Task: estimate the DFT-r2SCAN result for Cr impurity at the (11-22) symmetric tilt boundary with [1-100] tilt axis in hexagonal close-packed Ru (solute on the Ru site 1.2 Å away from the interface plane, boundary area of 0.95 nm² per solute atom) (remark: this method missed its lab check).
Answer: segregation energy from substitutional solution in bulk ruthenium (negative when the solute is bound) -0.07 eV